{"compound": "Si adatom on free-standing monolayer 2H-WS2", "method": "HSE", "remark": "not checked against measurements", "binding energy of the free neutral atom to the sheet (positive if bound) [eV]": 0.97}
{"compound": "an adatom of Si on free-standing monolayer 2H-MoTe2", "method": "HSE", "remark": "the same atoms are lower as another defect; not checked against measurements", "binding energy of the free neutral atom to the sheet (positive if bound) [eV]": 1.12}
{"compound": "O adatom on free-standing monolayer 2H-WSe2", "method": "r2SCAN+rVV10", "remark": "the same atoms are lower as another defect; not checked against measurements", "binding energy of the free neutral atom to the sheet (positive if bound) [eV]": 2.39}
{"compound": "Ti adatom on free-standing monolayer SnO", "method": "HSE", "remark": "the same atoms are lower as another defect; not checked against measurements", "binding energy of the free neutral atom to the sheet (positive if bound) [eV]": 2.55}
{"compound": "W adsorbed on free-standing single-layer h-BN", "method": "r2SCAN+rVV10", "remark": "not checked against measurements", "binding energy of the free neutral atom to the sheet (positive if bound) [eV]": 0.34}
{"compound": "adsorbed Cl atom on suspended single-layer penta-PdS2", "method": "HSE", "remark": "not checked against measurements", "binding energy of the free neutral atom to the sheet (positive if bound) [eV]": 0.94}
{"compound": "adatom of S on the S face on free-standing monolayer WSSe (Janus 2H)", "method": "r2SCAN+rVV10", "remark": "not checked against measurements", "binding energy of the free neutral atom to the sheet (positive if bound) [eV]": 1.88}
{"compound": "Ni adatom defect on a suspended 1T-PtS2 monolayer", "method": "r2SCAN+rVV10", "remark": "the same atoms are lower as another defect; not checked against measurements", "binding energy of the free neutral atom to the sheet (positive if bound) [eV]": 2.94}
{"compound": "H adatom defect on a suspended 1T-PtSe2 monolayer", "method": "HSE", "remark": "not checked against measurements", "binding energy of the free neutral atom to the sheet (positive if bound) [eV]": 1.34}
{"compound": "single Au atom adsorbed on a free-standing 2H-MoS2 monolayer at +2% biaxial strain", "method": "r2SCAN+rVV10", "remark": "not checked against measurements", "binding energy of the free neutral atom to the sheet (positive if bound) [eV]": 1.06}
{"compound": "an adatom of Au on free-standing monolayer antimonene (buckled honeycomb)", "method": "r2SCAN+rVV10", "remark": "depends on the cell's size; not checked against measurements", "binding energy of the free neutral atom to the sheet (positive if bound) [eV]": 2.21}
{"compound": "Y adatom on free-standing monolayer 2H-MoSe2", "method": "r2SCAN+rVV10", "remark": "the same atoms are lower as another defect; not checked against measurements", "binding energy of the free neutral atom to the sheet (positive if bound) [eV]": 2.17}
{"compound": "Bi adatom on free-standing monolayer GaSe", "method": "rev-vdW-DF2", "remark": "not checked against measurements", "binding energy of the free neutral atom to the sheet (positive if bound) [eV]": 0.30}
{"compound": "an adatom of H on free-standing monolayer phosphorene", "method": "r2SCAN+rVV10", "remark": "not checked against measurements", "binding energy of the free neutral atom to the sheet (positive if bound) [eV]": 1.37}
{"compound": "an adatom of F on free-standing monolayer 1T-SnS2", "method": "rev-vdW-DF2", "remark": "the same atoms are lower as another defect; not checked against measurements", "binding energy of the free neutral atom to the sheet (positive if bound) [eV]": 1.96}
{"compound": "in-layer C interstitial in free-standing InSe monolayer", "method": "r2SCAN+rVV10", "remark": "the same atoms are lower as another defect; not checked against measurements", "binding energy of the free neutral atom to the sheet (positive if bound) [eV]": 3.01}